crystal & system & functional & remark & Ga 2p ΔBE due to the defect (initial state, single atom, r = 3.1 Å from the defect centre) [eV] & Ga 2p ΔBE due to the defect (initial state, single atom, r = 3.3 Å from the defect centre) [eV] & Zn 2p ΔBE due to the defect (initial state, single atom, r = 3.4 Å from the defect centre) [eV] & O 1s ΔBE due to the defect (initial state, single atom, r = 3.4 Å from the defect centre) [eV] & O 1s ΔBE due to the defect (initial state, single atom, r = 3.8 Å from the defect centre) [eV] & O 1s ΔBE due to the defect (initial state, single atom, r = 4.0 Å from the defect centre) [eV] \\
\hline
amorphous InGaZnO$_4$ with an amorphous Al$_2$O$_3$ overlayer & C on O's site with added H (charge +5; 2.7 Å into the amorphous InGaZnO4 from the interface; nearest its centre are C at 1.9 Å, H at 1.9 Å and O at 2.0 Å) in a stack & PBEsol on HSE06 geometries & atoms' shifts narrowly missed their lab check; one small model of the interface; includes a wider rearrangement of the stack; atoms move off their sites & 1.32 & 1.41 & 1.78 & 1.64 & 1.20 & 0.99 \\